Simulation summary

- amorphous gallium zinc oxide with an atomic Ga:Zn ratio of 1:2, O atom (bonded to 1 Ga and 3 Zn; 3.25 Å from the defect) at an O vacancy (charge +2; the missing O was bonded to 1 Ga and 3 Zn; nearest metals Ga at 1.8 Å, Zn at 2.2 Å, Zn at 2.3 Å, Zn at 2.3 Å and Zn at 3.1 Å): HSE06 on r²SCAN geometries (remark: such values missed their lab check; a learned potential made the glass) quadrupole coupling C_Q of ¹⁷O 3.28 MHz
- Mo(110), with half a layer of O in threefold hollows (2×1), Cl atom (in Cl4W; bonded to W, and to Mo of the surface) of reacted WCl5 (split into Cl4W (on Mo and O) and Cl (on Mo)), coverage 0.89 per nm²: r²SCAN on r²SCAN+rVV10 geometries (remark: other products may be lower) Bader charge of Cl (ground state) -0.53 e, Bader charge of Cl (with the core hole, counting its charge) -0.01 e, adsorbate's gain of Bader electrons with the core hole (which overstates the charge transfer) 0.72
- CSi (P63mc), P_C at a 90° C-core Shockley partial on the (0001) basal plane, 4H polytype, Burgers vector 1/3⟨1-100⟩, line along ⟨11-20⟩, glide plane (0001), core structure: glide set, with the single-period reconstruction, one defect per 12.3 Å of line: HSE06 on r²SCAN geometries (remark: not checked against measurements) most stable charge state (at the core, Fermi level at mid-gap) 1 e, most stable charge state (in the bulk, Fermi level at mid-gap) 1 e, transition level above the bulk valence band (+1/-1, at the core) 2.30 eV
- Sc diffusion along the coincidence interface of Ru(0001) with Ti-terminated TiN(111), matched at 16:13 surface cells, rotated by 13.9°, TiN strained by 0.3% and 0.3%: RPBE (remark: the same calculation in r2SCAN missed its lab check; an idealized interface) migration barrier of the pair of substitutional Sc and a vacancy on Ru sites (along [2-1-10]) 2.43 eV, migration barrier of the pair of substitutional Sc and a vacancy on Ru sites (along [01-10]) 2.43 eV
- oxidation of the Ge–Si bond in SiGe (modeled by the cluster GeH3-SiH3) by H2O2 combined with NH3 in aqueous solution, microsolvated by 3 additional waters, 1 M etchant with its components preassociated, oxidation via a stepwise route: LC-ωPBE-D3(BJ)/SMD//B3LYP-D4 (remark: this method missed its lab check; the change with temperature is unreliable; ωB97M-V's barriers for Ge and SiGe are far above those from measured etch rates) log10 of the Eyring rate per bond in s⁻¹ (80 °C, 1 mol/L of preassociated etchant) -3.7
- nitrogen vacancy near the SiO2/GaN(1-100) interface, interface 1, 1.7 Å into GaN, 4×Ga coordination: HSE06 (remark: one site in one model; one charge is only metastable; the defect moves or rebonds away from this site; this method missed its lab check; includes rebonding) vertical level above valence band of GaN (charge 0 to +1) 1.86 eV, relaxation energy after the vertical transition (charge 0 to +1) 2.10 eV, mass-weighted displacement ΔQ between the charge states (+1/0) 11.9 amu^½ Å
- Al3Ru2 (I4/mmm), suspended 0.63 nm diameter [110]-oriented nanowire, 10 atoms/cell, cell formula Al6Ru4: r2SCAN (remark: magnetic here, unlike the bulk, perhaps spuriously) mean change in bond length on relaxing from the ideal cut -2.4 %, largest distance between nuclei across the wire 5.7 Å
- HfZrO4 (Pc), La on Hf's site next to a vacancy of O, polar orthorhombic phase, Hf and Zr in alternate (001) planes, charge +2, spin 1/2, on the O site with 2 Hf and 1 Zr at a mean 2.11 Å, about C1 symmetry, nucleus: Zr with 7 O at 2.03 to 2.28 Å, 2.28 Å from the atom with the most spin: PBEsol on HSE06 geometries (remark: the defect's images may have set the spin's place) quadrupole coupling eQVzz/h of ⁹¹Zr -31.8 MHz, net spin on the atom (in its Voronoi cell) -0.005 electrons